DFT results

Crystal; System; Theory; Result
the intermediate in the aqueous cleavage of the Mo-O bond of MoO2(OH)-OMoO2OH (a cluster model of MoO3) by F⁻; "1 further explicit water, etchant at 1 mol/L, a path on which the metal first binds the new group; at this point: with the bond whole and a new group other than water on the metal"; B3LYP-D4/C-PCM; "Mo–O(leaving group) distance 1.900 Å; length of the new Mo-F bond 1.926 Å; angle between the newly bound group and the leaving group at the reaction center 149 deg"
gas-phase ligand exchange MoO2(acac)2 + Al(CH3)3 → MoO2(acac)(CH3) + Al(acac)(CH3)2; acac: acetylacetonate; ωB97X-D3(BJ); "length of the reacting Mo–O bond in the first reactant 2.00 Å; MBO of the reacting Mo–O bond in reactant 1 0.95; net charge on the Mo atom in reactant 1 by Hirshfeld partitioning 0.93 e; length of the aluminum–carbon bond that reacts in the second reactant 1.96 Å; Mayer bond index for the Al-C bond that reacts in the second reactant 1.05; q_Hirshfeld(Al) in reactant 2 0.59 e"
gas-phase reaction MoO2(acac)2 + C6H5OH → MoO2(OC6H5)(acac) + Hacac; "second reactant: a molecular model of a phenolic hydroxyl; surface modeled: an oxidised carbon mask, or a resist; Hacac: acetylacetone (enol), acac: acetylacetonate"; ωB97X-D3(BJ); "Mo-O distance (new bond, first product) 1.90 Å; Mo–O Mayer bond order in the first product (new bond) 0.86; Hirshfeld atomic charge of molybdenum in product 1 0.96 e; r(H–O) for the bond formed in the second product 1.01 Å; second-product Mayer bond order for the newly created H–O bond 0.86"